First-principles data

Crystal	System	Method	Remark	Result
CH₃CH₂CH₂(a) → CH₃CH₂CH(a) + H(a) on the Ir(211) facet	-	rev-vdW-DF2	this method missed its lab check	forward activation barrier from the adsorbed reactant 0.11 eV
the reaction CH3C(CH)O* → CH3CCH* + O* on N/Ti-terminated TiN(100)	-	r2SCAN+rVV10//rev-vdW-DF2	the same calculation in rev-vdW-DF2 missed its lab check	forward activation barrier from the adsorbed reactant 1.69 eV
reaction chain-C6* → CCCCC* + C* on Al/Rh-terminated RhAl(110)	chain-C6: a chain of bare carbon atoms	RPBE//rev-vdW-DF2	-	forward activation barrier from the adsorbed reactant 2.43 eV
the reaction RhCp(CO)2* → RhCp(CO)* + CO* on Rh(111) precovered with 10.2 O per nm²	1.57 nm² cell	rev-vdW-DF2	this method missed its lab check on clean surfaces' barriers	forward activation barrier from the adsorbed reactant 0.28 eV; apparent activation energy relative to the gas-phase reactant -2.01 eV; transition-state energy relative to that on the clean surface, both referenced to the gas phase 1.11 eV
dissociation step *CHCCHCCCHCO → *CHCCHCCCH + *CO on the (101̄1) facet of Ru	-	RPBE//rev-vdW-DF2	-	forward activation barrier from the adsorbed reactant 0.92 eV
elementary step cyclo[CH₂CH₂CH₂CH₂CHCH]* ⟶ cyclo[CH₂CH₂CH₂CHCHCH]* + H* on the Ru/Si-terminated (110) facet of RuSi in the CsCl structure	-	RPBE//rev-vdW-DF2	the reactant is unbound in this method, so this means little	forward activation barrier from the adsorbed reactant 1.04 eV
dissociation of adsorbed cyclo[C(CH₂CH₃)CH₂CH₂CH₂CH₂CH] into cyclo[C(CH₂CH₃)CH₂CH₂CH₂CHCH]* and H* on Mo(110)	-	optB88-vdW//rev-vdW-DF2	the same calculation in rev-vdW-DF2 missed its lab check	forward activation barrier from the adsorbed reactant 0.20 eV; apparent activation energy relative to the gas-phase reactant -1.31 eV
the reaction CCHCCHCO* → CHCCHC* + CO* on Ni(111)	-	rev-vdW-DF2	this method missed its lab check	forward activation barrier from the adsorbed reactant 0.69 eV